Calculated properties

When a free-standing Hf₀.₅Zr₀.₅O₂ slab (parent phase: polar orthorhombic Pca21, orientation: (100), cation layers: 6) (polar axis c, Hf and Zr in alternate planes, with 2 HCl taken up on each face per 26 Å² cell) is calculated with one-shot HSE06 on r²SCAN+rVV10 orbitals and geometries (remark: not checked against measurements), the surface formation energy (mean of both faces, relative to the crystal and free HCl at 0 K) is 0.04 J/m^2, the E_form from bulk monoclinic P21/c and free molecular HCl at 0 K is 76.5 meV per cation, the energy of the parent bulk crystal relative to the bulk monoclinic (P21/c) phase is 66.1 meV per cation and the E_ads per HCl on the clean slab (negative if exothermic) is -1.124 eV.

When a free-standing ZrO₂ slab (parent phase: polar orthorhombic Pca21, orientation: (111), cation layers: 4) (polar axis c, with 1 × (F⁻ added on the positive face and O replaced by F on the negative face) per 46 Å² cell) is calculated with r²SCAN on r²SCAN+rVV10 geometries (remark: not checked against measurements), the surface formation energy (mean of both faces, relative to the crystal and free HF and H2O at 0 K) is 0.78 J/m^2, the energy measured from bulk monoclinic (P21/c) and reservoirs of free HF and H₂O at 0 K is 328.1 meV per cation, the energy of the parent bulk crystal relative to the bulk monoclinic (P21/c) phase is 50.0 meV per cation, the formation energy per surface charge pair from the bare film and HF, with H₂O as byproduct (negative values are favorable) is -3.086 eV and the difference in vacuum energy level, positively poled face minus negatively poled face is 0.30 eV.

We ran r²SCAN on r²SCAN+rVV10 geometries on a free-standing (011) slab of monoclinic (P21/c) HfO₂ with 3 cation layers (bare) (remark: not checked against measurements) and found that its surface formation energy (mean of both faces) is 1.86 J/m^2, its excess energy over the monoclinic bulk crystal (space group P21/c) is 1439.7 meV per cation and its abs. face-to-face vacuum-level offset is 0.66 eV.